r2SCAN+D3(BJ)-ATM run on Ti6CN2O3(100) in C2/m, 12.8 Å thick film finished: surface energy σ = 1.76 J/m²
MACE-MPA-0 (machine-learned potential) run on Ta4NbW in P4/mmm, (101) surface, 9.3 Å film finished: surface energy σ = 2.69 J/m²
LDA run on LaSeCl(100) in Pnma, 15.0 Å thick film (remark: doubtful: it includes the strain energy of another functional's geometry) finished: surface energy σ = 0.90 J/m²
PET-OMAD-S (machine-learned potential) run on Ca6AuAg(100) in I4/mmm, 7.8 Å thick film finished: surface energy σ = 0.49 J/m²